Calculated properties

RPBE//rev-vdW-DF2 gives Ni(C2H4)Cl on Al/Ni-terminated NiAl(110) (remark: the same calculation in rev-vdW-DF2 missed its lab check) a formation energy taking Ni(s), CH4(g), HCl(g) and H2(g) as the reference states of 1.50 eV.
LAK ΔSCF on r2SCAN geometries predicts that an In atom (with a share of the trapped electrons; neighbours O at 2.14, 2.21, 2.25 and 2.40 Å; nearest metal Ga at 2.89 Å; 1.68 Å from the defect) at an O vacancy (charge 0; the missing O was bonded to 2 In and 1 Ga; nearest metals Ga at 1.6 Å, In at 1.7 Å, In at 2.2 Å, Zn at 3.8 Å and In at 3.9 Å) in a-In–Ga–Zn–O with cation ratio In:Ga:Zn = 2:1:1 (remark: not checked against measurements; a learned potential made the glass) has an indium 3d core-level binding energy minus its mean value in the film without defects of 0.11 eV.
ωB97M-V//ωB97X-D3(BJ) gives the gas-phase dissociation Mo(NtBu)2Br2⁺ → Mo(NtBu)Br2⁺ + NtBu (remark: not checked against measurements; the double hybrid and the other functionals disagree) an energy change on dissociation at 0 K of 3.89 eV.
rev-vdW-DF2//r2SCAN+rVV10 predicts that CHF3 adsorbate on the (110) face of fluorinated rutile TiO2, 5.2 terminal F/nm² and 5.2 bridging F/nm² (adsorbed without dissociation, 0.87/nm²) (remark: not checked against measurements; depends on the slab's thickness; the surface is metastable, as it has a lower form) has an adsorption energy E_ads (negative = exothermic) of -0.18 eV.
HSE gives N on O's site in α-Al2O3 (space group R-3c) (charge +2, spin 1/2, about C1 symmetry, nucleus: O with 4 Al at 1.85 to 2.01 Å, 2.41 Å from the atom with the most spin) a smallest-magnitude principal value of the ¹⁷O hyperfine tensor of -0.82 MHz, an intermediate-magnitude principal value of the ¹⁷O hyperfine tensor of -0.89 MHz, a ¹⁷O principal hyperfine coupling constant (largest in magnitude) of -44.0 MHz and an A_iso^core(¹⁷O) of 11.6 MHz.
optB88-vdW//rev-vdW-DF2 gives the reaction Pt(CH3)(Cp)* → Pt(CH3)* + (Cp)* on Si-terminated PtSi(011) (axes b < a < c) (remark: this method puts whole depositions too far uphill; the surface itself rearranges) a reaction energy for separately adsorbed reactants and products of -0.23 eV.
harmonic transition-state theory on optB88-vdW//rev-vdW-DF2 gives the reaction cyclo[C(CH2CH3)(Si)CHCHCHCH]* → (EtCp)* + Si* on Si-terminated IrSi(011) (axes b < a < c) (remark: the same calculation in rev-vdW-DF2 missed its lab check on barriers) a log10(k_1/s⁻¹), forward step, T = 200 °C of 6.9, a log10(k_1/s⁻¹), forward step, T = 300 °C of 8.0, a log10(k_1/s⁻¹), forward step, T = 400 °C of 8.8 and a common logarithm of the rate constant of the back reaction in s⁻¹ per site, at 300 °C and unit coverages of 6.7.
LAK ΔSCF on r2SCAN geometries gives an O atom (neighbours Zn at 1.94 Å (which has 4 O), Ga at 1.98 Å (4 O), In at 2.24 Å (5 O), In at 2.32 Å (6 O); 2.32 Å from the defect) at an O vacancy (charge +2; the missing O was bonded to 2 Ga and 1 Zn; nearest metals Ga at 2.1 Å, Zn at 2.4 Å, Zn at 3.1 Å, Ga at 3.2 Å and Zn at 3.5 Å) in amorphous In-Ga-Zn oxide (In:Ga:Zn = 1:1:2) (remark: not checked against measurements; a learned potential made the glass; without the cell's charged background, about 0.2 eV higher per unit of positive charge) an oxygen 1s core-level binding energy minus its mean value in the film without defects of 0.85 eV.
r²SCAN predicts that C49 HfGe2 (relaxed using the r2SCAN functional, c the shortest axis and b the longest) has a ballistic-limit conductance per cross-sectional area, current crossing the (111) plane of 0.377 ×10¹⁵ S/m².
r2SCAN+rVV10 predicts that the ligand transfer F* + AlCl(CH3)2 → CH3* + AlFCl(CH3), which hands CH3 to a top Hf atom (originally bonded to 5 F and 1 O) on a-HfO2 with an areal fluorine density of 6.7×10¹⁴ cm⁻² (A = 1.19 nm² per surface cell) (remark: one patch of a glass that a learned potential made; the surface is metastable, as it has a lower form) has a ΔE_ZPE for the barrier measured from the adsorbed state of -0.02 eV, a zero-point vibrational energy correction to the TS energy, with separated reactants as the zero of energy of 0.05 eV, a zero-point energy change upon adsorption prior to reaction of 0.07 eV and a ZPVE correction to ΔE_rxn (separated products relative to separated reactants) of 0.00 eV.
r2SCAN+rVV10 gives the reaction Mo(NtBu)2(NMe2)2 → Mo(NtBu)(NMe2)2* + NtBu* (Mo(NtBu)2(NMe2)2 = bis(tert-butylimido)bis(dimethylamido)molybdenum) on bare W(110) (1.48 nm² cell) (remark: not checked against measurements; other bonds change too) a reaction energy before product desorption, relative to the separated reactants of -6.84 eV.
rev-vdW-DF2 predicts that dissociation of adsorbed CH2NCH2 into CH2NCH* and H* on Si-terminated t-MoSi2(112) (tetragonal) has a TS C···H distance (bond cleavage) of 1.62 Å, a magnitude of the imaginary frequency at the transition state in the rigid-slab approximation of 724 cm-1, a net charge on the adsorbate at the saddle point (Bader partitioning) of -1.86 e and a zero-point energy correction to the forward activation energy of -0.18 eV.
r2SCAN+rVV10 predicts that an unsupported 2-cation-layer (100) slab cleaved from ferroelectric o-ZrO2 (Pca21) (polar axis ∥ c, uncapped, with in-plane lattice relaxation, areas quoted as cut) (remark: not checked against measurements; the film left that phase as it relaxed, and what it became depends on the search) has a slab energy in excess of the bulk crystal divided by the total area of both surfaces of 1.019 J/m², a relative energy ΔE referenced to monoclinic P21/c bulk of 853.4 meV per cation and a magnitude of the vacuum potential step across the slab of 0.00 eV.
r²SCAN gives interstitially incorporated Ir in amorphous HfO2 (0 charge state, average over supercells) (remark: not checked against measurements; a learned potential made the glass; a lower path may be missing) a diffusion barrier for 10 Å of travel starting at the global-minimum site of 3.06 eV.
PBE0-D3(BJ)//ωB97X-D3(BJ) gives Ir(acac)(CO) + HI → IrH(acac)I(CO) (gas-phase oxidative addition) (acac: acetylacetonate) (remark: the same calculation in ωB97M-V missed its lab check on transition metals' reaction enthalpies) a ΔH of reaction at 298 K of -241.4 kJ/mol.
GGA-PBEsol predicts that orthorhombic OsYB4 (space group Pbam) (relaxed using the r2SCAN functional, c the shortest axis and b the longest) has a ballistic-limit conductance per cross-sectional area, current crossing the (001) plane of 0.233 ×10¹⁵ S/m², a ballistic-limit conductance per cross-sectional area, current crossing the (100) plane of 0.292 ×10¹⁵ S/m², a ballistic-limit conductance per cross-sectional area, current crossing the (010) plane of 0.286 ×10¹⁵ S/m², a ballistic-limit conductance per cross-sectional area, current crossing the (110) plane of 0.289 ×10¹⁵ S/m², a ballistic-limit conductance per cross-sectional area, current crossing the (101) plane of 0.261 ×10¹⁵ S/m² and a ballistic-limit conductance per cross-sectional area, current crossing the (011) plane of 0.244 ×10¹⁵ S/m².
HSE06 on r2SCAN geometries gives silver diffusion by exchange with a vacancy in hexagonal WC (space group P-6m2) (on the C sublattice, in a pair with one C vacancy) (remark: not checked against measurements; an upper bound; a hybrid on so coarse a k-mesh is unreliable in a metal; activation energies built on it missed their lab check) a migration energy in the (001) plane of 4.10 eV.
HSE06 on r2SCAN geometries predicts that a Zn atom (bonded to 4 O at 1.92 to 2.07 Å) in a-In–Ga–Zn–O with cation ratio In:Ga:Zn = 2:1:2 (melt-quench model no. 1, without defects) (remark: such values missed their lab check; a learned potential made the glass) has a C_Q(⁶⁷Zn) of -23.7 MHz.
r2SCAN + T-matrix and Boltzmann transport gives a vanadium-for-aluminum substitution in AlN (defects of charge +2 at 1×10²⁰ cm⁻³, no scattering by free electrons or holes, mean over crystal directions) (remark: this method missed its lab check on dopants that give free carriers) a lattice thermal conductivity at 300 K with defect scattering from the mass difference only of 246 W/(m K).
harmonic transition-state theory on rev-vdW-DF2 gives the reaction Ir(Cp)* → Ir* + (Cp)* on Ir(111) precovered with 5.8 O per nm² (lateral cell area: 1.03 nm²) (remark: this method missed its lab check on clean surfaces' barriers; DFT didn't follow the whole path) a log10(k_1/s⁻¹), forward step, T = 200 °C of -13.3, a log10(k_1/s⁻¹), forward step, T = 300 °C of -9.2, a log10(k_1/s⁻¹), forward step, T = 400 °C of -6.3 and a common logarithm of the rate constant of the back reaction in s⁻¹ per site, at 300 °C and unit coverages of -4.1.
r2SCAN-D4//ωB97X-D3(BJ) predicts that the gas-phase reaction Al(CH3)3 + HI → Al(CH3)2I + CH4 (remark: the same calculation in ωB97M-V missed its lab check on activation energies) has a singlet TS enthalpy relative to isolated reactants (T = 298 K) of -16.7 kJ/mol.
PBE0-D3(BJ)//ωB97X-D3(BJ) predicts that gaseous ZrCp (name: (cyclopentadienyl)zirconium) (remark: not checked against measurements; a ground state's spin is unsure) has a vertical IE of 5.48 eV, an IE_ad of 5.48 eV, an electron affinity at the fixed neutral geometry of 0.59 eV and an adiabatic electron affinity EA_ad of 0.61 eV.
r2SCAN+rVV10 gives adsorbed NH3 on an unsupported MoSe2 monolayer (adsorbed without dissociation, 0.66/nm²) (remark: not checked against measurements) an adsorption energy E_ads (negative = exothermic) of -0.17 eV.
PBE0-D3(BJ)//ωB97X-D3(BJ) predicts that gaseous AlH(NEt2) (name: (diethylamido)hydridoaluminium) (remark: not checked against measurements) has a vertical IE of 7.31 eV, an IE_ad of 6.12 eV, an electron affinity at the fixed neutral geometry of 0.49 eV, an adiabatic electron affinity EA_ad of 0.99 eV and a VDE (anion) of 1.27 eV.